DFT results

BaCuAs (I41md), (110) surface, 6.2 Å film by rev-vdW-DF2 -> calculated band gap 0.57 eV
Hf3SSe2Te3 (R3), sheet, 1 layer by HSE06+D3(BJ) -> calculated band gap 0.49 eV
Sn, (110) thin film, about 8 Å thick, with Ge for the outermost Sn by BLYP -> calculated band gap 0.00 eV
F6 Os1 Rb2 (Fm-3m), (110)-oriented surface, 12.2 Å film by HSE12 (remark: doubtful) -> calculated band gap 2.48 eV